Simulation summary

r²SCAN+rVV10 gives an O atom (in a molecule with no bond to the surface; bonded to C; accepting an H bond from O) of intact adsorbed HCOOH on Si(100)-(2×1), with one OH and one H on each dimer, and every OH on the same side of the row (coverage 0.85 per nm²) (remark: at best metastable, as a reacted form is lower) a length of the O–C bond of 1.22 Å, a d(H···A) of the H-bond accepted from O of 1.77 Å and a vertical offset Δz from the highest non-H atom of the pre-adsorption surface of 0.2 Å.

r²SCAN+rVV10 gives an O atom (in CO2; bonded to C, and to Si of the surface; accepting an H bond from O) of reacted CO2 (inserted into a surface Si-O bond) on amorphous SiO2 with 4.1 OH groups/nm² (adsorbate coverage of 0.69 per nm²) (remark: one small patch, and a learned potential made the glass; the surface is metastable, as it has a lower form; other products may be lower) a length of the O–C bond of 1.35 Å, a bond length between adsorbate O and surface Si of 1.68 Å, a d(H···A) of the H-bond accepted from O of 1.98 Å and a vertical offset Δz from the highest non-H atom of the pre-adsorption surface of -1.0 Å.

r²SCAN+rVV10 gives an O atom (bonded to C and Al, and to Al of the surface) of intact adsorbed AlMe2(OiPr) on bare RuAl (110) substrate (adsorbate coverage of 1.00 per nm²) (remark: at best metastable, as a reacted form is lower) a length of the O–C bond of 1.43 Å, a length of the O–Al bond of 1.84 Å, a bond length between adsorbate O and surface Al of 1.93 Å and a vertical offset Δz from the highest non-H atom of the pre-adsorption surface of 2.1 Å.

r²SCAN+rVV10 predicts that an O atom (bonded to C, and to Hf of the surface) of intact adsorbed acetic acid on fluorinated monoclinic HfO2(-111), with 18.3 F per nm² (coverage 0.76 per nm²) (remark: the surface is metastable, as it has a lower form; a bond of the surface opens) has a length of the O–C bond of 1.24 Å, a bond length between adsorbate O and surface Hf of 2.16 Å and a vertical offset Δz from the highest non-H atom of the pre-adsorption surface of 0.0 Å.

r²SCAN+rVV10 gives an O atom (bonded to C, and to Ru of the surface) of intact adsorbed tBuCOOH on Ru(0001), with a quarter layer of O in hcp hollows (2×2) (coverage 0.99 per nm²) a length of the O–C bond of 1.24 Å, a bond length between adsorbate O and surface Ru of 2.11 Å and a vertical offset Δz from the highest non-H atom of the pre-adsorption surface of 0.9 Å.

r²SCAN+rVV10 predicts that an O atom (bonded to C and Al, and to Al of the surface) of intact adsorbed AlMe2(OiPr) on amorphous Al2O3 with 7.2 OH groups/nm² (adsorbate coverage of 0.90 per nm²) (remark: one small patch, and a learned potential made the glass; the surface is metastable, as it has a lower form; a bond of the surface opens) has a length of the O–C bond of 1.46 Å, a length of the O–Al bond of 1.89 Å, a bond length between adsorbate O and surface Al of 1.88 Å and a vertical offset Δz from the highest non-H atom of the pre-adsorption surface of 0.1 Å.

DFT (r2SCAN) gives the C-O pair (C_{Si}–O_{i}) in β-silicon nitride (space group P6_3/m) (q = -2, point group C1) (remark: further local modes may be missing) an O–C bond length at the defect of 1.219 Å and a total magnetic moment (spin contribution) of 0 μB.

r²SCAN+rVV10 gives an O atom (bonded to C, and to Cu of the surface) of intact adsorbed acetic acid on pristine Cu(111) (adsorbate coverage of 1.14 per nm²) a length of the O–C bond of 1.23 Å, a bond length between adsorbate O and surface Cu of 2.07 Å and a vertical offset Δz from the highest non-H atom of the pre-adsorption surface of 2.2 Å.

r²SCAN+rVV10 gives an O atom (bonded to C, and to 2 Mo of the surface) of intact adsorbed tricarbonyl(1,3-cyclohexadiene)ruthenium on Mo(110)-(2×1)-O (θ = 1/2, 3-fold hollow sites) (adsorbate coverage of 0.89 per nm²) (remark: at best metastable, as a reacted form is lower) a length of the O–C bond of 1.32 Å, a closest O–Mo contact distance to the surface of 2.16 Å, a d_max(O–Mo_surf) of 2.23 Å and a vertical offset Δz from the highest non-H atom of the pre-adsorption surface of 0.6 Å.

DFT (r2SCAN) gives interstitial O (O_{i}) in 4H-silicon carbide (4H host, defect with charge 0 and Cs point-group symmetry) an O–C bond length at the defect of 1.413 Å and a total magnetic moment (spin contribution) of 0 μB.

r²SCAN+rVV10 predicts that an O atom (bonded to C and Si, and to Ir of the surface) of intact adsorbed SiMe3(OMe) on Ir(111) with a quarter monolayer of O adsorbed at fcc hollows in a (2×2) pattern (adsorbate coverage of 0.98 per nm²) (remark: a bond of the surface opens) has a length of the O–C bond of 1.43 Å, a length of the O–Si bond of 1.70 Å, a bond length between adsorbate O and surface Ir of 2.46 Å and a vertical offset Δz from the highest non-H atom of the pre-adsorption surface of 1.2 Å.